Simulation summary

formula & space group & system & functional & result \\
\hline
H3Na2Rb & Immm & - & HSE & lowest zone-center optical phonon frequency (negative if imaginary) 73.68 cm^-1 \\
Sr4Te3 & R-3m & at 2 GPa & r2SCAN-L & mean atomic volume 38 Å^3/atom \\
GaPtZr & P6_3/mmc & - & r²SCAN & formation energy -1.0 eV atom⁻¹ \\
TeV2 & P4/nmm & - & r2SCAN+rVV10 & mean atomic volume 18 Å^3/atom \\